Relaxed structures from a DFT study of interstitial Be at the Sb core of the 90° Shockley partial in GaSb (F-43m)

They can include metastable forms and reference structures, such as a clean host or a free molecule. Learned potentials proposed many of the starting structures, and made any amorphous part.

The defect in the dipole's cell (BeGa288Sb288, charge +1, net moment 0.8 μB), relaxed in r2SCAN:
577
Lattice="21.2393 -21.3152 0.0118 23.7565 21.3152 -0.032 0 0 17.3492" pbc="T T T"
Sb 22.12 -18.208 0.014
Ga 24.596 -17.309 0.013
Sb 16.963 -14.652 0.01
Sb 24.483 -14.652 0.008
Ga 19.471 -13.759 0.012
Ga 26.949 -13.718 0.002
Sb 11.876 -11.129 0.015
Sb 19.435 -11.095 0.008
Sb 26.912 -11.078 -0.001
Ga 21.942 -10.213 0.005
Sb 21.971 -7.552 0.007
Ga 16.974 -6.656 -0.001
Ga 24.475 -6.661 0.004
Ga 31.908 -6.719 0.004
Ga 9.312 -6.63 0.013
Sb 31.954 -4.08 0.015
Sb 39.205 -4.06 -0.002
Sb 9.221 -3.959 0.017
Sb 24.583 -4.002 0.009
Ga 4.162 -3.106 0.015
Ga 19.646 -3.113 0.001
Ga 27.086 -3.101 0.006
Sb 19.994 -0.463 0
Sb 41.381 -0.47 -0.009
Sb 27.336 -0.443 0.012
Ga 1.257 0.452 0.035
Ga 22.505 0.458 -0.011
Ga 29.834 0.476 0.013
Sb 38.344 3.029 0.007
Sb 22.849 3.104 -0.004
Sb 15.521 3.234 -0.002
Ga 33.08 3.823 -0.004
Ga 25.374 4.008 -0.001
Ga 40.83 4.003 -0.01
Ga 17.998 4.058 -0.004
Sb 33.091 6.539 -0.01
Sb 18.072 6.691 -0.002
Sb 25.501 6.667 -0.005
Ga 28.025 7.544 -0.003
Ga 35.616 7.48 -0.012
Ga 20.556 7.571 -0.009
Sb 20.58 10.219 -0.007
Sb 28.068 10.209 -0.007
Ga 15.616 11.055 0.01
Ga 23.069 11.11 -0.014
Ga 30.589 11.084 0.001
Sb 15.591 13.692 0.039
Sb 23.032 13.766 -0.016
Sb 30.564 13.759 -0.011
Ga 18.056 14.612 -0.015
Ga 25.526 14.654 -0.017
Sb 25.421 17.313 -0.022
Ga 20.416 18.188 -0.014
Ga 34.445 -3.246 0.065
Sb 3.794 -0.447 0.098
Ga 8.601 0.435 0.078
Ga 38.869 0.388 0.068
Sb 34.835 -0.632 0.248
Ga 14.945 0.674 0.332
Ga 12.656 0.665 1.338
Sb 13.227 -3.867 2.005
Sb 11.876 3.157 2.025
Sb 30.631 -11.09 2.142
Ga 13.172 -6.561 2.094
Ga 15.851 -3.05 2.143
Sb 31.037 -0.497 2.122
Sb 37.512 -0.539 2.117
Ga 7.034 4.06 2.121
Ga 14.29 4.148 2.13
Ga 9.419 7.595 2.099
Sb 21.67 17.289 2.148
Ga 24.141 18.193 2.146
Sb 18.386 -18.199 2.18
Ga 20.873 -17.297 2.182
Sb 20.746 -14.643 2.177
Sb 28.188 -14.616 2.152
Ga 15.648 -13.809 2.18
Ga 23.238 -13.757 2.173
Sb 15.646 -11.118 2.17
Sb 23.194 -11.101 2.17
Ga 33.133 -10.272 2.153
Ga 10.624 -10.182 2.184
Ga 18.167 -10.216 2.18
Ga 25.683 -10.204 2.171
Sb 25.706 -7.552 2.169
Sb 33.123 -7.645 2.154
Sb 10.637 -7.479 2.175
Sb 18.203 -7.541 2.186
Ga 20.728 -6.664 2.179
Ga 28.201 -6.675 2.159
Ga 35.591 -6.75 2.223
Sb 5.466 -3.972 2.192
Sb 20.848 -4 2.189
Sb 28.29 -4.02 2.162
Ga 30.784 -3.152 2.176
Ga 23.37 -3.099 2.179
Ga 38.033 -3.116 2.172
Ga 7.973 -3.026 2.227
Sb 16.4 -0.43 2.242
Sb 23.643 -0.442 2.194
Ga 18.891 0.446 2.202
Ga 26.159 0.475 2.182
Ga 42.555 0.468 2.151
Sb 34.299 2.973 2.231
Sb 4.597 3.103 2.171
Sb 19.148 3.102 2.168
Sb 26.614 3.11 2.167
Ga 36.953 3.829 2.167
Ga 21.643 4.003 2.168
Ga 29.192 3.977 2.172
Sb 36.882 6.544 2.155
Sb 29.288 6.646 2.165
Sb 21.765 6.66 2.162
Sb 14.352 6.762 2.163
Ga 31.847 7.47 2.175
Ga 16.851 7.563 2.165
Ga 24.265 7.562 2.163
Sb 16.859 10.197 2.172
Sb 24.31 10.222 2.16
Sb 31.873 10.175 2.162
Ga 19.337 11.096 2.161
Ga 26.816 11.113 2.159
Sb 19.298 13.743 2.157
Sb 26.796 13.778 2.156
Ga 21.777 14.638 2.154
Ga 29.306 14.675 2.16
Sb 23.814 20.853 2.159
Sb 35.59 -4.114 2.273
Ga 5.093 0.46 2.251
Sb 7.68 -0.361 2.414
Ga 33.548 0.394 2.362
Sb 12.665 -0.378 3.869
Ga 12.073 -2.979 4.224
Ga 38.823 0.431 4.201
Ga 10.674 4.107 4.225
Sb 16.974 -14.651 4.342
Sb 24.477 -14.653 4.343
Ga 19.48 -13.76 4.344
Ga 26.956 -13.765 4.336
Sb 11.881 -11.12 4.349
Sb 19.445 -11.099 4.342
Sb 26.905 -11.118 4.334
Ga 14.39 -10.17 4.328
Ga 21.951 -10.215 4.34
Ga 29.388 -10.248 4.316
Sb 21.985 -7.555 4.339
Sb 29.382 -7.615 4.325
Sb 14.408 -7.474 4.302
Ga 31.882 -6.836 4.319
Ga 24.486 -6.656 4.337
Sb 31.89 -4.221 4.315
Sb 39.227 -4.055 4.335
Sb 24.603 -3.999 4.336
Ga 27.107 -3.104 4.33
Sb 27.376 -0.451 4.326
Sb 41.357 -0.461 4.298
Ga 29.882 0.424 4.284
Ga 1.263 0.461 4.341
Sb 30.434 3.049 4.349
Sb 15.437 3.107 4.277
Sb 22.856 3.109 4.34
Sb 38.35 3.067 4.326
Sb 8.203 3.228 4.324
Ga 17.925 3.983 4.329
Ga 25.383 4.015 4.332
Ga 40.849 4.004 4.312
Sb 18.041 6.638 4.331
Sb 10.656 6.739 4.254
Sb 25.513 6.678 4.33
Ga 20.529 7.538 4.328
Ga 35.629 7.492 4.326
Ga 13.131 7.604 4.331
Ga 28.037 7.567 4.326
Sb 13.123 10.229 4.332
Sb 20.566 10.191 4.325
Sb 28.091 10.238 4.324
Ga 15.622 11.054 4.339
Ga 23.055 11.094 4.328
Ga 30.619 11.131 4.32
Sb 23.023 13.751 4.324
Sb 30.628 13.823 4.319
Ga 18.064 14.616 4.331
Ga 25.515 14.641 4.322
Sb 25.401 17.299 4.318
Ga 20.434 18.198 4.315
Sb 22.127 -18.203 4.352
Ga 24.603 -17.304 4.351
Ga 16.951 -6.615 4.353
Ga 9.393 -6.511 4.352
Sb 17.038 -3.94 4.365
Sb 9.416 -3.797 4.357
Ga 34.314 -3.284 4.446
Ga 4.133 -3.119 4.35
Ga 19.607 -3.089 4.355
Sb 3.772 -0.458 4.356
Sb 19.949 -0.438 4.439
Ga 15.147 0.433 4.392
Ga 22.483 0.461 4.393
Ga 33.067 3.863 4.41
Sb 33.095 6.567 4.376
Sb 15.604 13.686 4.353
Ga 8.79 0.661 4.681
Sb 33.856 -0.685 4.872
Ga 11.071 0.65 5.693
Sb 31.237 -0.65 6.273
Sb 37.757 -0.487 6.406
Sb 11.825 3.141 6.374
Ga 9.427 7.581 6.441
Sb 18.372 -18.205 6.521
Ga 20.864 -17.306 6.523
Sb 20.74 -14.648 6.518
Sb 28.185 -14.608 6.521
Ga 15.703 -13.751 6.508
Ga 23.234 -13.765 6.516
Sb 15.673 -11.077 6.494
Sb 23.19 -11.106 6.512
Sb 30.633 -11.096 6.484
Ga 10.626 -10.179 6.516
Ga 18.192 -10.2 6.508
Ga 25.679 -10.213 6.501
Ga 33.121 -10.242 6.511
Sb 25.701 -7.562 6.505
Sb 33.117 -7.615 6.514
Sb 10.636 -7.48 6.519
Sb 18.227 -7.535 6.504
Ga 35.61 -6.79 6.535
Ga 20.75 -6.658 6.507
Ga 28.196 -6.697 6.497
Ga 13.168 -6.561 6.491
Sb 28.272 -4.051 6.499
Sb 5.44 -4.006 6.509
Sb 20.875 -3.999 6.505
Sb 13.214 -3.866 6.478
Ga 30.766 -3.241 6.465
Ga 37.985 -3.153 6.483
Ga 7.936 -3.053 6.506
Ga 23.401 -3.098 6.508
Sb 23.739 -0.448 6.525
Ga 26.252 0.474 6.511
Ga 42.558 0.461 6.472
Sb 4.594 3.119 6.512
Sb 19.12 3.093 6.507
Sb 26.616 3.119 6.502
Ga 14.307 4.012 6.463
Ga 21.629 3.995 6.501
Ga 29.172 3.999 6.485
Ga 37.052 3.974 6.507
Ga 7.043 4.071 6.52
Sb 36.953 6.645 6.494
Sb 14.331 6.664 6.482
Sb 21.756 6.656 6.5
Sb 29.283 6.665 6.497
Ga 16.821 7.528 6.494
Ga 31.823 7.535 6.509
Ga 24.261 7.552 6.497
Sb 16.85 10.168 6.5
Sb 24.306 10.212 6.496
Sb 31.863 10.217 6.498
Ga 19.332 11.067 6.493
Ga 26.813 11.098 6.494
Sb 19.307 13.713 6.485
Sb 26.785 13.761 6.491
Ga 21.777 14.641 6.492
Ga 29.294 14.645 6.485
Sb 21.677 17.298 6.487
Ga 24.15 18.204 6.49
Sb 23.85 20.869 6.495
Sb 35.583 -4.163 6.567
Ga 15.803 -3.01 6.556
Sb 7.345 -0.434 6.613
Ga 4.868 0.458 6.56
Ga 18.648 0.454 6.593
Sb 34.53 3.04 6.575
Sb 16.053 -0.347 6.741
Ga 35.296 0.462 6.77
Sb 11.066 -0.412 8.205
Sb 14.444 -7.518 8.638
Sb 39.222 -4.092 8.633
Ga 11.721 -3.009 8.553
Sb 27.554 -0.45 8.61
Sb 41.396 -0.467 8.648
Ga 30.152 0.447 8.558
Ga 38.896 0.413 8.59
Sb 30.478 3.093 8.625
Ga 10.688 4.089 8.557
Sb 10.645 6.719 8.61
Ga 13.13 7.567 8.647
Ga 18.066 14.583 8.646
Sb 22.125 -18.205 8.695
Ga 24.6 -17.305 8.692
Sb 16.971 -14.644 8.685
Sb 24.486 -14.647 8.685
Ga 19.478 -13.753 8.689
Ga 26.952 -13.713 8.677
Sb 11.884 -11.104 8.69
Sb 19.442 -11.088 8.684
Sb 26.919 -11.07 8.674
Ga 14.404 -10.199 8.666
Ga 21.95 -10.205 8.681
Ga 29.411 -10.202 8.653
Sb 29.431 -7.556 8.666
Sb 21.985 -7.543 8.682
Ga 24.493 -6.651 8.677
Ga 31.925 -6.698 8.679
Ga 9.312 -6.628 8.689
Ga 16.979 -6.648 8.675
Sb 31.977 -4.05 8.671
Sb 9.22 -3.958 8.693
Sb 17.101 -3.984 8.67
Sb 24.617 -3.99 8.679
Ga 4.164 -3.108 8.694
Ga 19.649 -3.107 8.677
Ga 27.131 -3.091 8.666
Sb 20 -0.457 8.678
Ga 1.269 0.455 8.73
Ga 22.513 0.461 8.665
Sb 38.353 3.048 8.67
Sb 8.266 3.113 8.66
Sb 22.852 3.108 8.671
Sb 15.517 3.235 8.673
Ga 33.082 3.915 8.678
Ga 25.379 4.011 8.667
Ga 40.845 4.008 8.666
Ga 17.993 4.063 8.671
Sb 33.101 6.605 8.663
Sb 18.068 6.696 8.67
Sb 25.503 6.669 8.669
Ga 28.027 7.545 8.667
Ga 35.634 7.513 8.659
Ga 20.552 7.574 8.668
Sb 13.122 10.198 8.656
Sb 20.578 10.221 8.669
Sb 28.069 10.211 8.667
Ga 15.62 11.031 8.669
Ga 23.068 11.111 8.664
Ga 30.59 11.086 8.676
Sb 15.602 13.66 8.683
Sb 23.033 13.765 8.662
Sb 30.564 13.761 8.665
Ga 25.527 14.654 8.662
Sb 25.423 17.313 8.66
Ga 20.42 18.184 8.651
Ga 34.484 -3.267 8.782
Sb 3.801 -0.448 8.782
Ga 8.599 0.434 8.756
Ga 14.938 0.676 9.011
Sb 34.991 -0.678 9.177
Ga 12.652 0.665 10.016
Sb 37.591 -0.655 10.624
Sb 13.227 -3.865 10.68
Sb 11.873 3.157 10.701
Sb 28.186 -14.615 10.828
Sb 15.649 -11.113 10.844
Sb 23.2 -11.097 10.846
Sb 30.625 -11.091 10.82
Ga 33.12 -10.267 10.836
Ga 25.689 -10.196 10.847
Sb 33.108 -7.638 10.843
Sb 25.72 -7.543 10.845
Ga 28.216 -6.661 10.835
Ga 13.173 -6.558 10.77
Sb 28.319 -4.004 10.837
Ga 38.012 -3.264 10.815
Ga 23.39 -3.092 10.841
Ga 30.821 -3.144 10.847
Ga 15.852 -3.048 10.817
Sb 31.138 -0.491 10.817
Sb 23.718 -0.441 10.831
Ga 26.272 0.462 10.776
Ga 42.531 0.465 10.83
Sb 4.598 3.102 10.85
Sb 19.146 3.107 10.841
Sb 26.636 3.109 10.824
Ga 36.939 3.842 10.827
Ga 21.642 4.007 10.84
Ga 29.21 3.968 10.823
Ga 7.033 4.06 10.798
Ga 14.287 4.147 10.806
Sb 29.297 6.643 10.827
Sb 36.886 6.555 10.824
Sb 21.764 6.664 10.838
Sb 14.351 6.76 10.839
Ga 9.416 7.594 10.775
Ga 16.85 7.561 10.841
Ga 24.264 7.562 10.836
Sb 16.859 10.193 10.845
Sb 24.309 10.222 10.836
Sb 31.873 10.186 10.842
Ga 19.335 11.095 10.838
Ga 26.817 11.111 10.835
Sb 19.294 13.743 10.836
Sb 26.795 13.776 10.834
Ga 21.773 14.638 10.83
Ga 29.306 14.673 10.838
Sb 21.661 17.29 10.823
Ga 24.132 18.194 10.824
Sb 23.795 20.854 10.84
Sb 18.385 -18.2 10.859
Ga 20.873 -17.296 10.862
Sb 20.747 -14.642 10.854
Ga 15.652 -13.804 10.853
Ga 23.239 -13.754 10.85
Ga 10.627 -10.178 10.864
Ga 18.17 -10.213 10.854
Sb 10.638 -7.476 10.853
Sb 18.209 -7.537 10.86
Ga 35.608 -6.864 10.885
Ga 20.736 -6.659 10.851
Sb 35.598 -4.254 10.935
Sb 5.465 -3.974 10.872
Sb 20.863 -3.994 10.858
Ga 7.973 -3.028 10.905
Sb 16.399 -0.429 10.914
Ga 5.095 0.459 10.935
Ga 18.888 0.451 10.873
Sb 34.286 3.026 10.889
Ga 31.849 7.487 10.859
Sb 7.682 -0.362 11.092
Ga 33.593 0.454 11.093
Sb 12.665 -0.379 12.545
Ga 12.072 -2.98 12.9
Sb 41.269 -0.467 12.947
Ga 38.69 0.399 12.922
Ga 29.889 0.487 12.915
Ga 10.673 4.107 12.901
Sb 10.655 6.738 12.929
Sb 22.127 -18.202 13.03
Ga 24.604 -17.3 13.028
Sb 16.96 -14.667 13.017
Sb 24.482 -14.647 13.018
Ga 19.469 -13.77 13.02
Ga 26.961 -13.752 13.012
Sb 11.882 -11.127 13.025
Sb 19.44 -11.106 13.016
Sb 26.917 -11.101 13.01
Ga 14.389 -10.174 13.003
Ga 21.947 -10.218 13.014
Ga 29.402 -10.216 12.993
Sb 21.985 -7.556 13.012
Sb 29.411 -7.575 13.005
Sb 14.409 -7.476 12.977
Ga 24.487 -6.653 13.008
Ga 31.907 -6.737 13.01
Ga 16.952 -6.616 13.026
Ga 9.393 -6.513 13.03
Sb 31.951 -4.098 13.02
Sb 39.212 -4.051 13.029
Sb 24.609 -3.995 13.006
Sb 17.041 -3.94 13.036
Sb 9.416 -3.799 13.034
Ga 4.126 -3.12 13.027
Ga 19.612 -3.088 13.021
Ga 27.116 -3.098 12.999
Sb 3.762 -0.459 13.032
Sb 27.389 -0.442 12.986
Ga 1.25 0.458 13.018
Ga 22.512 0.457 13.028
Sb 15.438 3.106 12.951
Sb 22.863 3.106 13.004
Sb 30.441 3.09 13.027
Sb 38.31 3.051 12.985
Sb 8.203 3.226 12.999
Ga 17.925 3.987 13.004
Ga 25.391 4.007 12.993
Ga 40.823 3.985 12.985
Sb 18.039 6.642 13.009
Sb 25.516 6.671 12.997
Ga 20.528 7.54 13.005
Ga 35.626 7.483 13.005
Ga 13.129 7.603 13.006
Ga 28.042 7.555 12.995
Sb 13.121 10.227 13.006
Sb 20.562 10.195 13.004
Sb 28.093 10.229 12.997
Ga 15.628 11.03 13.023
Ga 23.053 11.095 13.004
Ga 30.619 11.129 13.002
Sb 15.611 13.654 13.043
Sb 23.017 13.752 13.001
Sb 30.627 13.821 12.998
Ga 18.057 14.616 13.011
Ga 25.51 14.64 12.998
Sb 25.394 17.298 12.994
Ga 20.417 18.198 12.987
Ga 34.43 -3.26 13.088
Sb 34.821 -0.644 13.147
Sb 19.968 -0.438 13.092
Ga 15.148 0.432 13.065
Ga 33.087 3.864 13.107
Sb 33.093 6.566 13.056
Ga 8.792 0.661 13.358
Ga 11.073 0.651 14.37
Sb 11.826 3.141 15.049
Ga 42.493 0.45 15.134
Ga 14.309 4.011 15.137
Ga 9.426 7.582 15.115
Sb 18.354 -18.211 15.193
Ga 20.85 -17.313 15.194
Sb 20.733 -14.655 15.192
Sb 28.185 -14.607 15.195
Ga 15.673 -13.787 15.185
Ga 23.228 -13.77 15.189
Sb 15.657 -11.104 15.168
Sb 23.183 -11.113 15.186
Sb 30.632 -11.094 15.157
Ga 10.626 -10.188 15.193
Ga 18.178 -10.216 15.182
Ga 25.672 -10.219 15.175
Ga 33.118 -10.238 15.181
Sb 25.686 -7.57 15.18
Sb 33.114 -7.61 15.187
Sb 10.636 -7.487 15.194
Sb 18.218 -7.548 15.176
Ga 35.611 -6.809 15.217
Ga 20.741 -6.666 15.178
Ga 28.178 -6.708 15.174
Ga 13.168 -6.565 15.165
Sb 35.593 -4.188 15.246
Sb 28.233 -4.066 15.184
Sb 5.439 -4.006 15.183
Sb 20.867 -4.006 15.175
Sb 13.216 -3.869 15.152
Ga 30.726 -3.26 15.186
Ga 7.935 -3.054 15.181
Ga 23.393 -3.104 15.176
Ga 37.978 -3.134 15.192
Ga 15.806 -3.012 15.227
Sb 30.78 -0.608 15.155
Sb 23.716 -0.453 15.182
Sb 37.708 -0.474 15.206
Ga 4.868 0.457 15.229
Ga 26.217 0.482 15.165
Sb 34.476 2.853 15.231
Sb 4.596 3.118 15.185
Sb 19.124 3.092 15.177
Sb 26.605 3.121 15.175
Ga 36.997 3.892 15.19
Ga 21.634 3.989 15.169
Ga 29.16 3.998 15.176
Ga 7.044 4.072 15.194
Sb 36.919 6.585 15.172
Sb 14.333 6.662 15.156
Sb 21.759 6.651 15.172
Sb 29.28 6.663 15.174
Ga 16.822 7.529 15.178
Ga 24.264 7.546 15.167
Ga 31.825 7.52 15.196
Sb 16.848 10.171 15.194
Sb 24.306 10.207 15.168
Sb 31.863 10.206 15.179
Ga 19.329 11.077 15.172
Ga 26.814 11.092 15.166
Sb 19.296 13.725 15.172
Sb 26.784 13.756 15.163
Ga 21.768 14.645 15.167
Ga 29.292 14.645 15.16
Sb 21.662 17.303 15.162
Ga 24.136 18.206 15.163
Sb 23.808 20.868 15.159
Sb 7.345 -0.435 15.287
Ga 33.31 -0.344 15.336
Ga 18.663 0.451 15.255
Sb 16.063 -0.35 15.41
Be 35.47 0.495 15.374
Sb 11.069 -0.412 16.879
Ga 11.722 -3.01 17.226
Ga 10.69 4.091 17.232
Ga 14.396 -10.214 17.34
Ga 29.405 -10.212 17.327
Sb 29.415 -7.571 17.34
Sb 14.439 -7.529 17.312
Sb 17.097 -3.99 17.344
Sb 8.269 3.114 17.333
Sb 30.425 3.077 17.33
Sb 10.647 6.721 17.282
Ga 13.133 7.566 17.318
Sb 13.126 10.197 17.322
